formula & space group & case & method & remark & result \\
\hline
HN(CH3)2 on Si-terminated CoSi2(111) & - & - & rev-vdW-DF2 & this method missed its lab check on binding energies & harmonic-oscillator adsorption free energy at 10 Pa, 200 °C 0.07 eV; harmonic-oscillator adsorption free energy at 10 Pa, 300 °C 0.33 eV; harmonic-oscillator adsorption free energy at 10 Pa, 400 °C 0.58 eV \\
2H-tungsten diselenide & - & tungsten-site lead & r²SCAN+rVV10 with HSE06 band edges & such peaks were too low in GaN & PL peak position for radiative electron capture by the 0 charge state 0.84 eV \\
the gas-phase dissociative electron attachment e⁻ + Hf(MeCp)Me → Hf(MeCp) + CH3⁻ & - & - & r²SCAN-D4//ωB97X-D3(BJ) & not checked against measurements & thermodynamic energy threshold E_thr at 0 K 3.11 eV \\
ruthenium aluminide (RuAl) & Pm-3m & unsupported (100) film with a thickness of 0.75 nm, made, 5 atomic layers, both faces Al-terminated, 300 K, current along [010] & PBEsol + non-self-consistent spin-orbit coupling on rescaled r²SCAN geometries & not checked against measurements & G_ball/W 4.91 G₀/nm; specific ballistic conductance Gb/A 0.512 ×10¹⁵ S/m²; ballistic G/A as a fraction of the bulk value 0.405; fraction of bulk conductivity at the same constant scattering time 0.458 \\
the reaction cyclo[C(CCH)CHCHCHCH]* → cyclo[C(CCH)CCHCHCH]* + H* on Al/Co-terminated CoAl(110) & - & - & optB88-vdW//rev-vdW-DF2 & not checked against measurements & reaction energy with each species adsorbed separately -0.01 eV \\
interstitial F in amorphous InGaZnO4 (cooled at 3 K/ps) & - & at a site where it rests at charge -1 as a fluoride ion, with F bonded to Ga at 1.94 Å, In at 2.17 Å, Fermi level at the conduction band minimum, against ½F2 & HSE06 & a learned potential made the glass; not checked against measurements; one site in one model; includes a lasting rearrangement of the glass & formation energy in charge state -1 -3.08 eV \\
Sc-doped monoclinic HfO2 (P21/c) with Sc on 12.5% of cation sites and charge-compensating vacancies on 3.12% of O sites & - & clamped to the polar phase's (001) plane at +2% biaxial strain, in its own lowest orientation, one quasi-random Hf28Sc4O62 cell & r²SCAN+rVV10 & not checked against measurements & short lattice constant of the pseudocubic cell 5.122 Å; intermediate pseudocubic lattice constant 5.130 Å; max(apc, bpc, cpc) 5.309 Å \\
surface reaction AlH(CH3)2Cl(ads) + Ir(CO)3(ads) → Ir(CH3)(CO)3(ads) + AlH(CH3)Cl(ads) on Al/Ir-terminated IrAl(110) & - & - & r²SCAN+rVV10//rev-vdW-DF2 & this method puts whole depositions too far uphill; a bond is so stretched that an adsorbate may be little more than its pieces & reaction energy with each species adsorbed separately -0.19 eV \\
β-Si3N4 & P63/m & Al on Si's site next to interstitial H, in its lowest form at each charge & HSE06 & the pair may not be bound; not checked against measurements & (0/-2) charge transition level above the VBM at -1.5% hydrostatic volume change 4.053 eV; (0/-2) charge transition level above the VBM at +1.5% hydrostatic volume change 3.983 eV; thermodynamic transition level ε(0/-2) relative to the valence band maximum under -2% biaxial strain in the (001) plane 4.116 eV; thermodynamic transition level ε(0/-2) relative to the valence band maximum under +2% biaxial strain in the (001) plane 3.903 eV; thermodynamic transition level (0/-2) relative to the valence band maximum, uniaxial stress along [100] giving -1% strain, energetically preferred orientation 4.021 eV; thermodynamic transition level (0/-2) relative to the valence band maximum, uniaxial stress along [100] giving +1% strain, energetically preferred orientation 3.980 eV \\
diamond cubic Si & Fd-3m & Sc on Si's site, net spin 0 μB at charge +1 and 1 μB at charge 0, in a metastable form at charge +1 & DD-r²SCAN & one charge would lose its carrier to a band; such values missed their lab check & effective phonon energy ħΩ in charge state +1, along the +1/0 configuration coordinate 13 meV; E(q = 0, Req of q = +1) − E(q = 0, Req of q = 0) 0.21 eV; S (q = 0, from the q = +1 geometry) 19; effective phonon energy ħΩ in charge state 0, along the +1/0 configuration coordinate 11 meV; emission linewidth at 0 K for electron capture by the +1 charge state 0.07 eV \\
gas-phase dissociative electron attachment e⁻ + Ru(NMe2) → Ru + NMe2⁻ & - & - & PBE0-D3(BJ)//ωB97X-D3(BJ) & not checked against measurements; an atom's spin-orbit lowering may be too small & thermodynamic energy threshold E_thr at 0 K 1.79 eV \\
H adatom on Al(111) & - & 2.0 H atoms/nm², most stable site & rev-vdW-DF2 & - & H local vibrational mode (LVM) frequency, lowest of three, host frozen 624 cm-1; H local vibrational mode (LVM) frequency, middle of three, host frozen 626 cm-1; largest of the three hydrogen vibration frequencies in the rigid-lattice approximation 779 cm-1 \\
8-formula-unit SrTiO3 perovskite supercell with 6 Zr substituted for Ti & - & one quasi-random cell, stress-free, space group P21, pseudocubic axes a ≤ b ≤ c & LDA & not checked against measurements & a-axis length 4.003 Å; cell length b 4.009 Å; length of lattice vector c 4.015 Å; Vf.u. 64.43 Å^3; average inter-octahedral bond angle at the shared anions 157.3 degrees; maximum absolute deviation of the lattice angles α, β, γ from 90° 0.2 degrees \\
an O vacancy in amorphous In-Ga-Zn oxide (In:Ga:Zn = 1:3:2) & - & 168-atom sample no. 3 & r²SCAN + transition-state theory & a learned potential made the glass; not checked against measurements & log10 defect diffusivity (cm²/s), 100 °C, EF at conduction band minimum, trapping at q = 0 -20.3; log10 defect diffusivity (cm²/s), 200 °C, EF at conduction band minimum, trapping at q = 0 -16.4; log10 defect diffusivity (cm²/s), 300 °C, EF at conduction band minimum, trapping at q = 0 -13.9; log10 defect diffusivity (cm²/s), 400 °C, EF at conduction band minimum, trapping at q = 0 -12.2 \\
the Ti adatom on Al-terminated D022 Al3Ti(101) & - & ideal cut, lowest-energy termination & RPBE & the same calculation in r2SCAN missed its lab check on pure metals' adatoms; its lowest form is Ti on Al's site plus Al adatom; a lower path may exist; uses lower magnetic states in which it wasn't relaxed & Em (⊥ [010]) 1.57 eV; E_f + Em, diffusion ⊥ [010], stoichiometric, 300 °C 2.88 eV; E_saddle (⊥ [010], relative to the unreconstructed defect) 1.13 eV \\
cubic zinc telluride & - & zinc-site antimony & r²SCAN+rVV10 with HSE06 band edges & - & ZPL for capture of a valence-band hole (initial charge state 0) 1.31 eV; E_rel (h⁺ capture at q = 0) 0.41 eV; ⟨ħω⟩ (h⁺ capture, initial q = 0) 10 meV; lower limit of the Huang-Rhys parameter for hole capture at q = 0 42.7; classical barrier height Eb for nonradiative h⁺ capture at q = 0 0.48 eV; photoluminescence linewidth at 300 K for recombination of a valence-band hole with the defect in charge state 0 0.35 eV \\
monoclinic hafnia & - & hafnium interstitial, charge -1, spin 1/2, about C1 symmetry, nucleus: O with 5 Hf at 2.12 to 2.30 Å, 2.19 Å from the atom with the most spin & HSE06 & - & isotropic hyperfine interaction with the oxygen-17 nucleus -13.8 MHz; anisotropic part b of the ¹⁷O hyperfine interaction (A∥ = a_iso + 2b) -1.11 MHz; eQV_zz/h at the ¹⁷O nucleus 1.65 MHz; electric field gradient asymmetry parameter 0.49; spin density integrated over the atom's Voronoi cell 0.006 electrons; site-projected net spin of s character (PAW sphere) 0.001 electrons \\
stack of monoclinic HfO2(010) between TiN(001) electrodes & - & interface 2 & LAK & one small model of the interface; the same calculation in HSE06 failed its lab check on electron barriers & barrier for holes between the metal Fermi level and the oxide valence band edge 3.91 eV \\
pristine (0001) facet of Ru & - & ordered monolayer of the alkyne C8H6 (R-C≡CH → RCC* + ½ H2, R = phenyl), 3.17 molecules per nm², 1 per cell & optB88-vdW on rev-vdW-DF2 geometries & not checked against measurements & average reaction energy per adsorbate (uncoated surface and gas as reference, negative = favourable) -2.77 eV \\
amorphous InGaZnO_x (In/Ga/Zn molar ratio 4/2/3) & - & O atom (neighbours Zn at 1.98 Å (which has 4 O), Zn at 2.00 Å (4 O), In at 2.13 Å (6 O), Zn at 2.16 Å (5 O)), defect-free, quenched sample 4, 1 eV broadening, energy scale calibrated to ZnO's measured peak & r²SCAN with half a core hole & such values missed their lab check; a learned potential made the glass & oxygen K-edge photoabsorption onset (defined by σ reaching 0.25 Mb) 531.10 eV; normalized first moment of the O K-edge XAS spectrum over 528–548 eV 538.76 eV; E_peak (O K-edge XAS, peak 1 of 2) 534.3 eV; position of the 2nd of 2 oxygen K-edge absorption peaks 538.6 eV \\
bare TiN(100) & - & reaction RuO4 → RuO3* + O* at a full inhibitor layer of trimethoxy(propyl)silane (bound by Si(nPr)(OMe)3 → SiC5H13O2* + CH3O*; 1.7 per nm²), less one molecule per cell,, 1.78 nm² cell, gas at 10 Pa & transition-state theory on optB88-vdW//r²SCAN+rVV10 & not checked against measurements; from a constrained structure, not a true saddle; its electronic state is in doubt; other bonds change too; with estimated vibrations & log10 of net reaction events per site per second at 150 °C, disregarding competing reactions 4.3; log10 of net reaction events per site per second at 250 °C, disregarding competing reactions 4.3; log10 of net reaction events per site per second at 350 °C, disregarding competing reactions 4.2 \\
nickel monosilicide (NiSi) & Pnma & nickel interstitial & r²SCAN & - & ΔV_rel, 192-site supercell 12.9 Å^3; separation between the defect atom and its nearest Si neighbour 2.13 Å; net atomic charge of the Ni defect atom from Bader analysis -1.21 e \\
gas-phase ion-pair formation e⁻ + Rh(allyl)(CO)3 → Rh(CO)3⁻ + allyl⁺ + e⁻ & - & - & r²SCAN-D4//ωB97X-D3(BJ) & not checked against measurements & thermodynamic energy threshold E_thr at 0 K 7.98 eV \\
wurtzite gallium(III) nitride & P63mc & gallium-site calcium, charge -1, no free-carrier scattering, averaged over directions & PBEsol (partly with r²SCAN force constants) + T-matrix and Boltzmann transport & the same calculation in r2SCAN missed its lab check on dopants that give free carriers; the defect's scattering is probably a little low & defect concentration nd that lowers κL by 10% at 300 K 1.1e+19 cm⁻³; defect concentration nd that lowers κL by 50% at 300 K 1.5e+20 cm⁻³ \\
amorphous In-Zn oxide (In:Zn = 1:2) & - & In atom (bonded to 6 O at 2.07 to 2.60 Å), defect-free, quenched sample 1 & r²SCAN & such values missed their lab check, which had only other elements; a learned potential made the glass & nuclear quadrupole interaction constant C_Q(¹¹⁵In) 348 MHz; quadrupolar asymmetry parameter ηQ 0.42 \\
H loss from cyclo[C(CHCH)CHCHCHCHCH]* to the surface, giving cyclo[C(CHCH)CCHCHCHCH]* + H*, on Mo(321) & - & - & optB88-vdW//rev-vdW-DF2 & the same calculation in rev-vdW-DF2 missed its lab check & energy barrier for the surface reaction from the adsorbed initial state 0.94 eV \\
SiI3OC(CH3)(CHC(CH3)(O))* → SiI2OC(CH3)(CHC(CH3)(O))* + I* on the Si-terminated (011) surface of MnP-type RhSi (b < a < c) & - & - & r²SCAN+rVV10//rev-vdW-DF2 & the same calculation in rev-vdW-DF2 missed its lab check & TS energy vs. gas-phase reactant -2.26 eV \\
Si0.5Ge0.5(100)-(2×1) with one H on each dimer atom, after exchanging 1.6 H per nm² for I & - & reaction H(surface) + HI(g) → I(surface) + H2(g), 1.23 nm² cell & RPBE//r²SCAN+rVV10 & r2SCAN+rVV10 missed its lab check on metals; one random arrangement of the alloy & mean energy change of the reaction on going from zero to this coverage -0.76 eV; incremental reaction energy, averaged from 0.8 per nm² up to this coverage -0.75 eV \\
pristine tungsten (110) substrate & - & surface W atom (bonded to H and 10 W, and to C and Zr of the adsorbate; level with the adsorbate-free surface's top heavy atom) beside reacted Zr(NMe2)4 (split into C8H23N4Zr (on W) and H (on W)), coverage 0.88 per nm² & PBEsol ΔSCF on r²SCAN+rVV10 geometries & its lab check passed, but had no case like this; other products may be lower & tungsten 4f7/2 electron binding energy below the Fermi level after calibration against a single experimental peak 31.17 eV; W 4f7/2 binding energy shift relative to the substrate peak -0.22 eV \\
the gas-phase ligand exchange TiCl4 + SiH2Cl2 → TiHCl3 + SiHCl3 & - & - & PBE0-D3(BJ)//ωB97X-D3(BJ) & not checked against measurements & heat of reaction ΔH at 298 K 80.4 kJ/mol \\
gas-phase reaction TaBr5 + H2S → TaBr4(SH) + HBr & - & - & ωB97M(2)//PBE0-D3(BJ) & not checked against measurements & heat of reaction at 298 K (ΔH, negative if exothermic) 24.5 kJ/mol \\
Mn-segregated Ru(0001)/TaN(0001) coincidence interface, with TaN in the WC prototype and Ta-terminated & - & one solute atom per 1.01 nm², matched at 16:13 surface cells, rotated by 13.9°, TaN strained by 2.2% and 2.2% & r²SCAN & not checked against measurements; an idealized interface, with no sites tried inside the TaN & minimum segregation energy over all sites, relative to a substitutional site in bulk Ru (negative if bound) -0.12 eV \\